Calculated properties

Q: What does r2SCAN+U give for HfMoO₆Pa in P3̄1c?
A: The average Bader volume per Pa atom is 15.8 Å3, the average Bader volume per Hf atom is 10.1 Å3, the average Bader volume per Mo atom is 13.5 Å3 and the average Bader volume per O atom is 13.1 Å3.